compound & symmetry & functional & formation energy [eV/atom] \\
\hline
CaGd4ON4 & I4/m & DFT (r2SCAN) & -2.03 \\